First-principles data

Al substituting for Ti at the coincidence interface of C54 TiSi2(001) with Ta-terminated WC-type TaN(0001), one solute atom per 1.38 nm², matched at 7:19 surface cells, rotated by 4.2°, TaN strained by -1.2% and -1.8%, with a the shortest axis and c the longest | RPBE (remark: not checked against measurements; an idealized interface, with no sites tried inside the TaN) | energy of the solute at its most stable segregation site minus that on a substitutional site in bulk TiSi$_{2}$: -1.85 eV
oxygen vacancy complexed with nitrogen in the vicinity of the interface of amorphous Al$_{2}$O$_{3}$ with bixbyite-type In$_{2}$O$_{3}$(001), at a depth of 0.1 Å in amorphous Al$_{2}$O$_{3}$ from interface 1 | r2SCAN (remark: one site in one model; a metastable level in HSE06; includes a wider rearrangement of the stack; the same calculation in HSE06 missed its lab check) | charge-transition level (+1/0) above the valence band edge of bixbyite In$_{2}$O$_{3}$: 1.21 eV
an O vacancy in amorphous In-Ga-Zn oxide (In:Ga:Zn = 1:3:6), 154-atom sample no. 5, Fermi level at the conduction band minimum, against ½O2 | HSE06 (relaxed in HSE06) (remark: a learned potential made the glass; not checked against measurements) | E$_{f}$ + E$_{m}$ (lowest formation energy, long-range migration barrier), q = +2: 4.14 eV
O site occupied by H in a stack of amorphous Al$_{2}$O$_{3}$ between two TiN(001) contacts, N = 8.6×10¹³ cm⁻², 1.9 Å from the electrode's outermost plane at interface 1, site with 3 Al and 1 Ti bonds | HSE06 (remark: one site in one model; includes another atom's leaving its site) | change in the electrode's Bader electron count caused by the defect: 0.78 | Bader charge of the H atom: -0.80 e
Sn(NMe2)4 adsorbed on β-Si3N4(0001) with 6.0 F and 6.0 NH per nm², molecular adsorbate, areal density 0.67 nm⁻² | r²SCAN+rVV10 | adsorbate net charge from Bader analysis: 0.05 e | vacuum level shift upon adsorption: -0.26 eV
gas-phase dissociative ionization e⁻ + disilazane → NSi2H6 + H⁺ + 2 e⁻ | r²SCAN-D4//ωB97X-D3(BJ) (remark: not checked against measurements) | thermochemical threshold E$_{th}$(0 K): 18.03 eV
amorphous Al$_{2}$O$_{3}$ surface bearing 7.2 OH groups per nm², reaction [C6H5O]* + MoO2Cl2 → Cl* + [C6H5O]MoO2Cl at a full inhibitor layer of phenol (bound by phenol + OH* → C6H5O* + H2O; 3.6 per nm²), surface cell area 1.11 nm² | optB88-vdW//r²SCAN+rVV10 (remark: not checked against measurements; from a constrained structure, not a true saddle; one patch of a glass that a learned potential made; the products lie above the transition state; the slab has a lower form) | transition-state energy relative to the separated reactants: 0.07 eV
the reaction cyclo[CH2CH2CH2CH2CH2CH]* → cyclo[CH2CH2CH2CH2CHCH]* + H* on W(110) | optB88-vdW//rev-vdW-DF2 (remark: the same calculation in rev-vdW-DF2 missed its lab check) | energy barrier for the surface reaction from the adsorbed initial state: 0.37 eV
alpha-quartz SiO2 in P3221, Al on Si's site next to C on Si's site, charge +1, spin 1, about C1 symmetry, nucleus: O with 1 Si at 1.66 Å, with the most spin | HSE06 | ¹⁷O principal hyperfine coupling constant (smallest in magnitude): 47.5 MHz | ¹⁷O A-tensor eigenvalue of intermediate magnitude: 48.2 MHz | principal component of A(¹⁷O) with the largest absolute value: -155 MHz | core contribution to the ¹⁷O Fermi contact term: 56.3 MHz
wurtzite AlN (0001) film sandwiched between short-circuited SrO-terminated SrMoO$_{3}$(001) electrodes, 8 cation planes thick, cubic perovskite SrMoO3 strained to fit the film, single domain | r²SCAN+rVV10 (remark: the same calculation in HSE06 missed its lab check; an electrode reconstructed; an interface reacted; sensitive to spin) | φ$_{Bn}$ at the interface where P points from the electrode into the film: 4.11 eV | Schottky barrier for electrons Φ$_{Bn}$ (P toward the contact): 0.57 eV | Schottky barrier for holes Φ$_{Bp}$ (P away from the contact): 0.69 eV | p-type SBH (polarization into the interface): 4.24 eV
neutral Ti atom interacting with a neutral Ni atom in vacuum, lowest-energy electronic state found | scalar-relativistic r²SCAN | energy of the HOMO with the atoms 0.2 Å apart: -4.51 eV | energy of the HOMO with the atoms 0.25 Å apart: -4.58 eV | energy of the HOMO with the atoms 0.3 Å apart: -5.05 eV | energy of the HOMO with the atoms 0.35 Å apart: -5.37 eV | energy of the HOMO with the atoms 0.4 Å apart: -6.06 eV | energy of the HOMO with the atoms 0.45 Å apart: -4.84 eV
a free-standing (001) film of 2 cation layers cut from polar orthorhombic (Pca21) HfO2, polar axis c, with 2 H2O taken up on each face per 26 Å² cell, faces named by its polarization as cut | PBEsol on r²SCAN+rVV10 geometries (remark: not checked against measurements; the film left that phase as it relaxed, and what it became depends on the search) | surface excess energy per unit area relative to the parent crystal and gaseous H$_{2}$O at 0 K, averaged over both sides: -0.251 J/m² | formation energy relative to monoclinic P21/c bulk and gas-phase H$_{2}$O at 0 K: -145.5 meV per cation
H interstitial in an amorphous Ga-Zn mixed oxide (Ga:Zn = 2:1 by moles of metal), averaged over samples, E$_{F}$ at the CBM, relative to ½H$_{2}$ | r2SCAN (remark: a learned potential made the glass; not checked against measurements) | min. E$_{f}$ over sites (charge state +1): -0.58 eV | minimum formation energy across sites in the -1 charge state, excluding non-hydride configurations at -1: 0.24 eV
the gas-phase dissociative ionization e⁻ + CH2CHO → HCO + CH2⁺ + 2 e⁻, parent molecule: vinoxy radical | PBE0-D3(BJ)//ωB97X-D3(BJ) (remark: not checked against measurements) | thermochemical threshold E$_{th}$(0 K): 14.77 eV
reaction RhCl(CO)$_{2}$* + O* → RhCl(CO)* + CO$_{2}$* on the Rh(111) surface | r²SCAN+rVV10//rev-vdW-DF2 (remark: this method puts whole depositions too far uphill; the slab's lower magnetic state isn't used) | ΔE$_{r}$ (each adsorbed species calculated separately): 0.75 eV
the gas-phase reaction Cd(NEt2)2 → Cd(NHEt)(NEt2) + C2H4 | r²SCAN-D4//PBE0-D3(BJ) (remark: not checked against measurements; a lower saddle may have been missed) | ΔH‡_298K for a single step: 233.0 kJ/mol
O in place of one Ru atom 0.3 Å below the Ru(10-11) surface, O relaxes off the site | r²SCAN+rVV10 on rescaled rev-vdW-DF2 geometries (remark: the same calculation in rev-vdW-DF2 missed its lab check on pure metals; metastable, as the impurity lies lower away from the site) | energy to replace one ruthenium atom with oxygen, using gaseous H$_{2}$O minus H$_{2}$ as the source and solid ruthenium as the sink: 0.76 eV | segregation energy relative to the equivalent site 4.4 Å below the surface (negative if this site is favored): -3.11 eV
Rh$_{2}$Si in Pnma, V_Rh–V_Si complex | RPBE (remark: the same calculation in r2SCAN missed its lab check on diffusion in compounds; a lower path may exist) | E$_{m}$ (∥ a): 1.24 eV | total activation enthalpy of diffusion along [100], ΔH$_{f}$ + ΔH$_{m}$, at stoichiometry and 300 °C: 3.76 eV | migration barrier along b: 1.03 eV | E$_{f}$ + E$_{m}$ for diffusion along [010], stoichiometric crystal at 300 °C: 3.55 eV | activation energy for b-axis migration, measured from the lowest-lying metastable configuration on the path: 1.01 eV | c-axis migration barrier: 1.24 eV
gaseous SnCl3(NEtMe), name: trichloro(ethylmethylamido)tin | ωB97M-V without VV10//ωB97X-D3(BJ) (remark: not checked against measurements) | α$_{iso}$ (static, electronic): 18.6 Å3
the gas-phase dissociative electron attachment e⁻ + Sc(SH)2 → Sc(SH) + SH⁻ | r²SCAN-D4//ωB97X-D3(BJ) (remark: not checked against measurements; a ground state's spin is unsure) | thermochemical threshold E$_{th}$(0 K): 1.64 eV
alpha-gallium(III) nitride, manganese replacing gallium, charge q = 0, 2S = 4, direction-averaged | r²SCAN + T-matrix and Boltzmann transport (remark: this method missed its lab check; leaves out scattering by the defect's spin or reorientation) | lattice contribution to the thermal conductivity at 300 K with 1 × 10¹⁷ defects per cm³: 240 W/(m·K) | lattice component of the thermal conductivity at 300 K with 1 × 10¹⁸ defects per cm³: 237 W/(m·K) | k$_{L}$ (300 K, defect conc. 1e19 cm⁻³): 215 W/(m·K) | phonon thermal conductivity at 300 K and a defect density of 1 × 10²⁰ cm⁻³: 127 W/(m·K) | lattice thermal conductivity at 300 K for a defect concentration of 1 × 10²¹ cm⁻³: 40.9 W/(m·K)
gas-phase dissociation (CF3)2C=CH2⁻ → (CF3)2CCH + H⁻, parent molecule: hexafluoroisobutene | ωB97M-V//ωB97X-D3(BJ) (remark: not checked against measurements) | dissociation energy at 0 K: 4.53 eV
gas-phase reaction Ti(vinyl)(NMe2)3 → TiH(NMe2)3 + C2H2 | ωB97M-V//PBE0-D3(BJ) (remark: not checked against measurements) | ΔH‡_298K for a single step: 202.7 kJ/mol | Gibbs activation energy of the one-step reaction at 298 K and 1 bar: 206 kJ/mol | Gibbs activation energy of the one-step reaction at 500 K and 1 bar: 207 kJ/mol | Gibbs activation energy of the one-step reaction at 700 K and 1 bar: 207 kJ/mol
HfAl$_{2}$O$_{5}$ with an amorphous structure, reaction Hf-O + HF → Hf-F + H-O of one molecule with one Hf-O bond, at a typical 2.12 Å bond making Hf–O–Hf angles of 90° and 95°, target Hf bonded to 8 O, leaving O to 3 Hf | r²SCAN on r²SCAN+rVV10 geometries (remark: the same calculation in r2SCAN+rVV10 missed its lab check on reaction energies; a learned potential made the glass; other bonds change too; the search is unsure in glasses with a metal; the molecule falls apart with no barrier) | reaction energy relative to the gas-phase molecule and the pristine glass (negative = exothermic): -0.26 eV